[hybrid DFT (HSE06)] GeLa₂O₈W (I4̄): electronic permittivity = 3.91, refractive index = 1.98, birefringence = 0.031, reflectance below the gap = 0.108, electronic polarisability = 19.3 Å³ per formula unit
[r²SCAN + SOC] 15R-CSi, n-type carriers: highest power factor over relaxation time (300 K) = 8.5 ×10¹⁰ W/(m K² s), highest power factor over relaxation time (600 K) = 23 ×10¹⁰ W/(m K² s), highest power factor over relaxation time (900 K) = 40 ×10¹⁰ W/(m K² s)
[DFT (r2SCAN)] O₈SrTc₂ (R3̄): highest phonon frequency = 988 cm-1, highest longitudinal phonon frequency at gamma = 988 cm-1, mean phonon frequency = 381 cm-1, Debye temperature of the mean phonon frequency = 731 K, widest phonon gap = 505 cm-1, zero point energy = 70.8 meV/atom
[DFT (r2SCAN)] CFKO₃Sr (P6̄m2): static dielectric constant = 11
[DFT (r2SCAN)] Bi₂Ca₄O₉ (P3̄c1), at 300 K: frequency below which heat is carried (50%) = 52 cm-1, frequency below which heat is carried (90%) = 146 cm-1
[r²SCAN + SOC] Ag₂Ga₂SSe₃ (C2), holes (remark: The undoped crystal's own electrons and holes change the coefficient by 10 μV/K or more up to 10¹⁸ per cm³ at 900 K, and the second set's often at heavier doping and lower temperature too. Those values hang on the gap, and on giving electrons and holes the same relaxation time. r2SCAN usually makes a gap too narrow. HSE06 gives these bands a gap of 1.61 eV): highest power factor over relaxation time (with a coefficient of at least 100 microvolt per K, 300 K) = 11 ×10¹⁰ W/(m K² s)
[HSE06 + SOC] KHC₃O₂ (P2₁/c), n-type carriers (remark: The electrons are so heavy that they may hop rather than move in bands, which the calculation assumes): Seebeck coefficient at 900 K (doping 1e+18 per cm³) = -787 μV/K, Seebeck coefficient at 900 K (doping 1e+19 per cm³) = -589 μV/K, Seebeck coefficient at 900 K (doping 1e+20 per cm³) = -390 μV/K, Seebeck coefficient at 900 K (doping 1e+21 per cm³) = -185 μV/K
[DFT (r2SCAN)] Zn(N3)2 (C2): static dielectric constant = 5
[r²SCAN + SOC] L-FOSb (Pnma), holes: Seebeck coefficient at 600 K (doping 1e+18 per cm³) = 626 μV/K, Seebeck coefficient at 600 K (doping 1e+19 per cm³) = 428 μV/K, Seebeck coefficient at 600 K (doping 1e+20 per cm³) = 234 μV/K, Seebeck coefficient at 600 K (doping 1e+21 per cm³) = 77 μV/K
[DFT (r2SCAN)] Ba₂MgO₆Te (Fm3̄m), at 600 K: median free path (heat carriers) = 23 nm, median speed (heat carriers) = 3.2 km/s, median lifetime (heat carriers) = 6.4 ps
[DFT (r2SCAN)] Mg2GaSbN4 (Pmn21), at 300 K: lattice thermal conductivity (a) = 77 W/(m K), lattice thermal conductivity (b) = 48 W/(m K), lattice thermal conductivity (c) = 63 W/(m K)
[DFT (r2SCAN)] CdOSSr (P6₃mc), at 300 K: lattice thermal conductivity (a) = 5.0 W/(m K), lattice thermal conductivity (b) = 5.0 W/(m K), lattice thermal conductivity (c) = 4.1 W/(m K)
[r²SCAN+rVV10 and r²SCAN] AgBaBiS₃ (P2₁/m): electron Frohlich coupling = 1.82, electron polaron binding = 51 meV, electron polaron mass = 0.72 m_e, hole Frohlich coupling = 3.87, hole polaron binding = 111 meV, mean longitudinal polar phonon = 27 meV
[DFT (r2SCAN)] HfO₇V₂ (Pa3̄): electronic permittivity = 3.77, ionic permittivity = 10.7, refractive index = 1.94, birefringence = 0.000, reflectance below the gap = 0.102, electronic polarisability = 20.0 Å³ per formula unit
[r²SCAN + SOC] AsCdGaS (R3m), holes (remark: The undoped crystal's own electrons and holes change the coefficient by 10 μV/K or more up to 10¹⁸ per cm³ at 900 K, and the second set's often at heavier doping and lower temperature too. Those values hang on the gap, and on giving electrons and holes the same relaxation time. r2SCAN usually makes a gap too narrow. HSE06 gives these bands a gap of 1.30 eV): Seebeck coefficient at 600 K (doping 1e+18 per cm³) = 523 μV/K, Seebeck coefficient at 600 K (doping 1e+19 per cm³) = 333 μV/K, Seebeck coefficient at 600 K (doping 1e+20 per cm³) = 180 μV/K, Seebeck coefficient at 600 K (doping 1e+21 per cm³) = 66 μV/K
[r²SCAN+rVV10] AsS₂ (C2): vibrational free energy (50 K) = 39 meV/atom, vibrational free energy (100 K) = 35 meV/atom, vibrational free energy (200 K) = 16 meV/atom, vibrational free energy (298 K) = -12 meV/atom, vibrational free energy (600 K) = -138 meV/atom, vibrational free energy (1000 K) = -365 meV/atom